{"formula": "Mn5Co2GaC", "sg": "I4mm", "xc": "DFT (r2SCAN)", "magnetization M [μB per atom]": 0.67}
{"formula": "B1 C1 O6 V2", "sg": "P2/c, monoclinic", "xc": "DFT (r2SCAN)", "mean atomic volume [Å³ per atom]": 9.6}
{"formula": "V2B2As", "sg": "P-6m2", "xc": "DFT (PBE)", "density [g/cc]": 6.26, "decomposition energy (negative if stable) [meV per atom]": 33, "cohesive energy [eV atom⁻¹]": 5.91, "density of states at the Fermi level [per eV per atom]": 0.46}
{"formula": "CsNaTiO3", "sg": "Cmcm", "xc": "hybrid DFT (HSE06)", "magnetization M [μB per atom]": 0.00}
{"formula": "La1 Li1 O6 Ti2", "sg": "Pmmm, orthorhombic", "case": "element: Li", "xc": "the filling of voids (a learned potential's choice of filling)", "inserted Li per f.u.": 1}
{"formula": "Cs3GaF6", "sg": "Fm-3m", "xc": "r²SCAN+rVV10", "enthalpy of formation [eV atom⁻¹]": -3.09}
{"formula": "Ag1 Li2 Mg1", "sg": "Fm-3m, cubic", "xc": "DFT (PBE)", "mean atomic volume [Å³ per atom]": 17.4}
{"formula": "strontium azide (Sr(N₃)₂)", "sg": "Fddd, orthorhombic", "experimental value": "density = 2.73 g/cm³", "xc": "r²SCAN+rVV10", "density [g/cc]": 2.80, "decomposition energy (negative if stable) [meV per atom]": 35, "cohesive energy [eV atom⁻¹]": 4.68}
{"formula": "GeAsSe", "sg": "P2221", "xc": "r²SCAN+D4", "enthalpy of formation [eV atom⁻¹]": -0.20}
{"formula": "Br5 K3 Mn1", "sg": "P6₃/mcm, hexagonal", "xc": "r²SCAN+U+rVV10", "enthalpy of formation [eV atom⁻¹]": -1.70}
{"formula": "Mn3Cr2S8", "sg": "Imm2", "xc": "r²SCAN+rVV10", "highest magnetic moment on any atom [Bohr magnetons]": 3.94, "μ0M [T]": 0.34, "absolute spin polarisation at the Fermi level [%]": 6, "magnetic energy difference ΔE = E_other − EFM (lowest-energy other order) [meV per magnetic atom]": -11}
{"formula": "Fe3 Mn4 Nb3 O20", "sg": "Cmmm, orthorhombic", "xc": "r²SCAN+U", "remark": "the magnetic order is undecided", "highest magnetic moment on any atom [Bohr magnetons]": 3.99, "μ0M [T]": 0.11, "magnetic energy difference ΔE = E_other − EFM (lowest-energy other order) [meV per magnetic atom]": -24.5}
{"formula": "Cs2 Fe1 O5 V1", "sg": "Imma, orthorhombic", "xc": "DFT (r2SCAN)", "mean atomic volume [Å³ per atom]": 20.6}
{"formula": "Au1 Br2 Rb1", "sg": "R-3m, rhombohedral", "xc": "r²SCAN+rVV10", "magnetization M [μB per atom]": 0.00}
{"formula": "Ga1 Tc2 U1", "sg": "P6₃/mmc, hexagonal", "xc": "DFT (PBE)", "enthalpy of formation [eV atom⁻¹]": -0.20}
{"formula": "Sm4N", "sg": "Pm-3m", "xc": "DFT (r2SCAN)", "mean atomic volume [Å³ per atom]": 26.3}
{"formula": "rhombohedral BiFeO3", "sg": "R3c", "case": "transition: Néel", "xc": "r²SCAN+U fit to orders, mean field", "T_N^MF (total-energy mapping) [K]": 785}
{"formula": "Lu1 N4 Y1 Zr2", "sg": "P4/mmm, tetragonal", "xc": "DFT (r2SCAN)", "enthalpy of formation [eV atom⁻¹]": -1.96}
{"formula": "Ba1 Ni2 Sn2", "sg": "C2/m, monoclinic", "xc": "DFT (r2SCAN)", "enthalpy of formation [eV atom⁻¹]": -0.42}
{"formula": "Ir3 Os6 Ta1", "sg": "R3m, rhombohedral", "xc": "DFT (r2SCAN)", "enthalpy of formation [eV atom⁻¹]": -0.23}
{"formula": "tellurium dioxide (TeO₂)", "sg": "P-3, trigonal", "xc": "r²SCAN+rVV10", "magnetization M [μB per atom]": 0.00}
{"formula": "F2 O1 Te1", "sg": "P2₁, monoclinic", "xc": "DD-r²SCANH with spin-orbit coupling", "Eg^dir − Eg (DD-r2SCANH) [eV]": 0.02}
{"formula": "Al1 Fe3 O6", "sg": "Pna2₁, orthorhombic", "xc": "DFT (r2SCAN)", "enthalpy of formation [eV atom⁻¹]": -2.05}
{"formula": "Al1 Mg1 Pt1", "sg": "Fddd, orthorhombic", "case": "spin-unpolarized", "xc": "DFT (PBE)", "density [g/cc]": 7.70, "cohesive energy [eV atom⁻¹]": 4.24, "density of states at the Fermi level [per eV per atom]": 0.37}